With r²SCAN, we obtain for LiFe2B2 (space group I4/mmm, no. 139) (at the lattice parameters of MgFe2B2) an electronic density of states near the Fermi level (within about 0.4 eV) of 0.416 states/eV per atom, a max. atomic spin moment ms of 2.108 μ_B and a mL (most magnetic element) of 0.041 μ_B.
Calculations on MnFeCo3Ni3 (space group Cccm, no. 66) with GGA-PBEsol yield an electronic density of states near the Fermi level (within about 0.4 eV) of 1.249 states/eV per atom, a spin polarisation of the electronic states near the Fermi level of -4.06 %, a Hill-averaged shear modulus GH of 106.3 GPa, an isotropic Young's modulus in the Voigt–Reuss–Hill (VRH) scheme of 268.6 GPa, a maximum phonon frequency at Γ (simulation cell) of 319.2 1/cm and a max. atomic spin moment ms of 2.640 μ_B.
With SOGGA, we obtain for HfRuGe (space group Pnma, no. 62) (biaxially strained by -0.5% in the (100) plane) an electronic density of states near the Fermi level (within about 0.4 eV) of 0.447 states/eV per atom.
Calculations on V3AuN (space group Pm-3m, no. 221) with vdW-DF-C09 yield an electronic density of states near the Fermi level (within about 0.4 eV) of 0.985 states/eV per atom.
With LDA, we obtain for yttrium diboride (space group P6/mmm, no. 191) (at the lattice parameters of NpB2) an electronic density of states near the Fermi level (within about 0.4 eV) of 0.494 states/eV per atom.
Calculations on Zr3Pd4Sb2As2 (space group I-42m, no. 121) (at the lattice parameters of Zr3Ni4Sb2As2) with GGA-PBEsol yield an electronic density of states near the Fermi level (within about 0.4 eV) of 0.385 states/eV per atom.
With GGA-PBEsol, we obtain for Cu2CdSiS4 (space group Ama2) an electronic density of states near the Fermi level (within about 0.4 eV) of 0.239 states/eV per atom and a relative energy E_rel (reference: I-42m ordering) of 144.9 meV atom⁻¹.
Calculations on ZrSeTe (space group C2, no. 5) with rev-vdW-DF2 (remark: doubtful: it relaxed to a cell whose proportions differ from the given one's by over 8%) yield an electronic density of states near the Fermi level (within about 0.4 eV) of 0.244 states/eV per atom and a relative energy E_rel (reference: C2/m ordering) of 5.486 meV atom⁻¹.
Calculations on C14 TiCr2 (space group P6_3/mmc, no. 194) with rev-vdW-DF2 yield an electronic density of states near the Fermi level (within about 0.4 eV) of 0.814 states/eV per atom.
Calculations on Sc4AsTeSe3 (space group P1, no. 1) (ordered, space group Cm) with r2SCAN+SOC yield an electronic density of states near the Fermi level (within about 0.4 eV) of 0.352 states/eV per atom.
Calculations on Ge7SiC4 (space group P3m1, no. 156) with SCAN yield an electronic density of states near the Fermi level (within about 0.4 eV) of 0.167 states/eV per atom.
Calculations on Ta4MoRuC2N4 (space group Cm, no. 8) (+1.5% biaxial strain in (001), no Poisson relaxation) with HSE yield an electronic density of states near the Fermi level (within about 0.4 eV) of 0.254 states/eV per atom.
Calculations on Nb3Mo2Rh (space group Cmmm, no. 65) with GGA-PBEsol yield an electronic density of states near the Fermi level (within about 0.4 eV) of 0.695 states/eV per atom.
With HISS, we obtain for Ni12AlP3 (space group P4/mmm) (at 6 GPa) an electronic density of states near the Fermi level (within about 0.4 eV) of 0.339 states/eV per atom.
With GGA-PBEsol, we obtain for Pt4CoCuAl6 (space group I4/mmm, no. 139) an electronic density of states near the Fermi level (within about 0.4 eV) of 0.358 states/eV per atom.
With LDA, we obtain for UPdSb2 (space group P4/nmm, no. 129) (+3% biaxial strain in (001), no Poisson relaxation) an electronic density of states near the Fermi level (within about 0.4 eV) of 1.981 states/eV per atom and a max. atomic spin moment ms of 1.875 μ_B.
With r²SCAN, we obtain for Ag3Au3In2 (space group C2, no. 5) (remark: doubtful) an electronic density of states near the Fermi level (within about 0.4 eV) of 0.307 states/eV per atom.
Calculations on HfZr2Pt4Ge2Si2 (space group Immm) with LDA yield an electronic density of states near the Fermi level (within about 0.4 eV) of 0.332 states/eV per atom.
With GGA-PBEsol, we obtain for Sc6SnGeS4 (space group C2/m, no. 12) an electronic density of states near the Fermi level (within about 0.4 eV) of 0.569 states/eV per atom.
With GGA-PBEsol, we obtain for NbSn3S5Se3 (space group Cm, no. 8) (under an applied pressure of 2 GPa) an electronic density of states near the Fermi level (within about 0.4 eV) of 0.290 states/eV per atom.
With TASK, we obtain for CaY3Al8 (space group R3m, no. 160) (biaxially strained by -2% in the (0001) plane) an electronic density of states near the Fermi level (within about 0.4 eV) of 0.446 states/eV per atom.
Calculations on Mn4FeRu3Ni4Ga4 (space group P-43m) (-0.75% uniaxial strain along [111]) with HSE yield an electronic density of states near the Fermi level (within about 0.4 eV) of 0.240 states/eV per atom, a spin polarisation of the electronic states near the Fermi level of 33.84 % and a max. atomic spin moment ms of 3.939 μ_B.
Calculations on Ti7CoCu8 (space group Pmm2, no. 25) (uniaxial strain ∥ [001]: +3%) with r2SCAN-L yield an electronic density of states near the Fermi level (within about 0.4 eV) of 0.661 states/eV per atom.
With r²SCAN, we obtain for HfZrTi2Nb4Ge4 (space group Amm2, no. 38) (uniaxial strain ∥ [100]: -1%) an electronic density of states near the Fermi level (within about 0.4 eV) of 0.519 states/eV per atom, a strain-induced change in total energy of 1.742 meV atom⁻¹ and an axial stress under uniaxial loading (tensile positive) of -2.988 GPa.
With r²SCAN, we obtain for Ba3Bi2P4 (space group C2/c, no. 15) (at the lattice parameters of Ba3In2P4) an electronic density of states near the Fermi level (within about 0.4 eV) of 0.329 states/eV per atom.
With LDA, we obtain for NbSn4 (space group I-42m, no. 121) (at the lattice parameters of VSn4) an electronic density of states near the Fermi level (within about 0.4 eV) of 0.632 states/eV per atom.
Calculations on WSe2 (space group Pa-3) (at 8 GPa) with GFN1-xTB (tight binding) yield an electronic density of states near the Fermi level (within about 0.4 eV) of 1.256 states/eV per atom and an enthalpy difference with respect to the P-6m2 structure of 355.6 meV atom⁻¹.
With GGA-PBEsol, we obtain for Ge3Sn8C (space group P3m1) (-3% biaxial strain in the (0001) plane) an electronic density of states near the Fermi level (within about 0.4 eV) of 0.218 states/eV per atom, a strain-induced change in total energy of 16.81 meV atom⁻¹ and an average in-plane stress (σxx + σyy)/2 (tensile > 0) of -3.074 GPa.
With mBEEF, we obtain for Mo2WVSe5Te3 (space group Pm) (at 1.5 GPa) (remark: doubtful: the average over energy may be far from the value at the Fermi level itself, and can even change the other way) an electronic density of states near the Fermi level (within about 0.4 eV) of 0.404 states/eV per atom.
With GGA-PBEsol, we obtain for PdAgCuS4 (space group Imma, no. 74) (under an applied pressure of 6 GPa) (remark: doubtful: the average over energy may be far from the value at the Fermi level itself, and can even change the other way) an electronic density of states near the Fermi level (within about 0.4 eV) of 0.482 states/eV per atom.
With GGA-PBEsol, we obtain for Cu3ZnAl2 (space group Cmmm, no. 65) an electronic density of states near the Fermi level (within about 0.4 eV) of 0.192 states/eV per atom and a relative energy E_rel (reference: Imma ordering) of -0.277 meV atom⁻¹.
With GGA-PBEsol, we obtain for Cu3AsSeS3 (space group Aem2, no. 39) an electronic density of states near the Fermi level (within about 0.4 eV) of 0.319 states/eV per atom and a relative energy E_rel (reference: Cm ordering) of 0.633 meV atom⁻¹.